Simulation summary

Compound & Symmetry & Method & Mean atomic volume [Å^3/atom] \\
\hline
wurtzite MgSe & P63mc & DFT-LDA & 25.3 \\